Computed values

PBEsol gives CuLaMgP2 (No. 156) a volume of 20.0 Å³ per atom.
WC predicts that the pyrite-type PtO2 (111) surface (8.5 Å film) has a work function of 6.60 eV.